Calculated properties

Compound & Space group & Functional & E_f [eV per atom] \\
\hline
RbMn4CrS8 & Cm & SevenNet-l3i5 (machine-learned potential) & -0.71 \\